Simulation summary

With PBEsol, we obtain for Se substituting for As (site 1 of 3) in Ga7BAs4Sb4 (space group Amm2) (1 in 8) (remark: doubtful) a substitution energy of 0.2 eV.

Calculations on Y2CS (space group R-3m, #166) with HSE06 yield a calculated widest gap near the Fermi level of 0.425 eV and a calculated gap between filled and empty levels of 0.425 eV.

Calculations on the (100) surface of Zr2PtSi2 (space group P4/mbm) (9.5 Å film) with r2SCAN yield a density of states within about 0.2 eV of the Fermi level of 0.474 states/eV per atom.

Calculations on a v_Co^× center in CaCoMnGe2 (space group I-4m2, #119) (25-atom cell, from the pure elements) with r2SCAN+rVV10 (remark: doubtful: the cells may be in different spin or electronic states, so their differences needn't come from the stated change) yield a defect formation energy of 1.6 eV.